Computed values

rhombohedral Ti₇C₆N (R3̄, #148) by DFT-r2SCAN → ΔH_f -1.14 eV atom⁻¹
SrCu2SiO4 (I-42m) by DFT-r2SCAN → ΔH_f -2.06 eV atom⁻¹
hexagonal BaSr₄O₅ (P6₃/mmc, #194) by r2SCAN+rVV10 → ΔH_f -2.99 eV atom⁻¹
monoclinic BiAsO₅ (Cc, #9) by r2SCAN+rVV10 → ΔH_f -0.95 eV atom⁻¹